the gas-phase dissociative ionization e⁻ + MoCl4(thf)2 → MoCl4(thf) + THF⁺ + 2 e⁻ (thf: tetrahydrofuran) was studied in B2GP-PLYP-D3(BJ)//ωB97X-D3(BJ) (remark: not checked against measurements), where its minimum energy thermochemically required for the reaction at 0 K equals 10.16 eV.

the gas-phase DI process e⁻ + ZnCl(OAc) → 2e⁻ + ZnCl⁺ + OAc was studied in CCSD(T)//ωB97X-D3(BJ) (remark: not checked against measurements), where its minimum energy thermochemically required for the reaction at 0 K equals 13.51 eV.

Within PBE0-D3(BJ)//ωB97X-D3(BJ), the gas-phase dissociative ionization e⁻ + Pd(MeCp)(allyl) → Pd(allyl) + MeCp⁺ + 2 e⁻ (remark: not checked against measurements; a ground state's spin is unsure) is found to have a minimum energy thermochemically required for the reaction at 0 K of 10.94 eV.

the gas-phase ion-pair formation e⁻ + ZrCl3(hfac) → ZrCl3⁺ + hfac⁻ + e⁻ (hfac: hexafluoroacetylacetonato) was studied in r2SCAN-D4//ωB97X-D3(BJ) (remark: not checked against measurements), where its minimum energy thermochemically required for the reaction at 0 K equals 8.81 eV.

the gas-phase ion-pair formation e⁻ + SH(NMe2) → SH⁻ + NMe2⁺ (rearranged) + e⁻ was studied in ωB97M-V//ωB97X-D3(BJ) (remark: not checked against measurements), where its minimum energy thermochemically required for the reaction at 0 K equals 6.03 eV.

the gas-phase dissociative ionization e⁻ + La(NH2)(NEtMe)2 → La(NEtMe)2⁺ (rearranged) + NH2 + 2 e⁻ was studied in ωB97M-V//ωB97X-D3(BJ) (remark: not checked against measurements), where its minimum energy thermochemically required for the reaction at 0 K equals 8.47 eV.

Within B2GP-PLYP-D3(BJ)//ωB97X-D3(BJ), the gas-phase dissociative electron attachment e⁻ + Nb(tBu)F4 → NbF4 + tBu⁻ (remark: not checked against measurements) is found to have a minimum energy thermochemically required for the reaction at 0 K of 2.25 eV.

Within CCSD(T)//ωB97X-D3(BJ), the gas-phase dissociative electron attachment e⁻ + MgCpCl → MgCl⁻ + Cp (remark: not checked against measurements) is found to have a minimum energy thermochemically required for the reaction at 0 K of 2.08 eV.